Calculated properties

Task: estimate the r2SCAN + Boltzmann transport with a constant mean free path result for CaPdIn (Pnma) (r2SCAN structure, axes b < a < c) (remark: this method missed its lab check; a component's sign depends on the scattering that is assumed; so anisotropic that a polycrystal's value can lie far from the mean).
Answer: ordinary weak-field Hall coefficient at 295 K (negative if electron-like) (field along a) 3.58 ×10⁻¹⁰ m³/C, ordinary weak-field Hall coefficient at 295 K (negative if electron-like) (field along b) -0.089 ×10⁻¹⁰ m³/C, ordinary weak-field Hall coefficient at 295 K (negative if electron-like) (field along c) 2.55 ×10⁻¹⁰ m³/C and ordinary weak-field Hall coefficient at 295 K (negative if electron-like) (averaged over directions) 2.01 ×10⁻¹⁰ m³/C

Task: estimate the ωB97X-D3(BJ) result for the product complex of the gas-phase silylation Cu(Me-amd) + Si2H6 → Cu(SiH3) + SiH3N(C(CH3)(NCH3))(CH3) (singlet; Me-amd: N,N'-dimethylacetamidinate).
Answer: Cu-N distance (bond that the reaction breaks) 1.97 Å, Cu-N Mayer bond order (bond that the reaction breaks) 0.50, Si-Si distance (bond that the reaction breaks) 4.23 Å, Si-Si Mayer bond order (bond that the reaction breaks) 0.00, Cu-Si distance (bond that the reaction forms) 2.28 Å and Cu-Si Mayer bond order (bond that the reaction forms) 0.98

Q: What does r2SCAN ΔSCF on r2SCAN+rVV10 geometries give for a surface Ga atom (bonded to 4 O, and to O of the adsorbate; 1.1 Å below the adsorbate-free surface's top heavy atom) beside the adsorbed product of the step O-WF5* + H2O → O-WF4(OH)* + HF (earlier: WF6 binds at O-H and loses F as HF) on amorphous InGaZnO4 with 6.9 OH per nm² (coverage 0.86 per nm²) (remark: its lab check passed, but had no case like this; one small patch, and a learned potential made the glass; the surface is metastable, as it has a lower form; the product may have lower forms)?
A: The core-level Ga 2p3/2 binding-energy shift (relative to the substrate's own line) is 0.62 eV, the initial-state part of the Ga 2p3/2 shift (relative to the substrate's own line) is 0.12 eV and the final-state (screening) part of the Ga 2p3/2 shift (relative to the substrate's own line) is 0.50 eV.

Task: estimate the HSE result for tetragonal (P42/nmc) ZrO2 with Y on 6.25% of the cation sites, Sc on 6.25% of the cation sites and compensating vacancies on 3.12% of the O sites (stress-free, one quasi-random Zr28Y2Sc2O62 cell) (remark: not checked against measurements; the tetragonal cell is distorted, and is tetragonal only on average).
Answer: theoretical band gap (counting any defect levels) 5.5 eV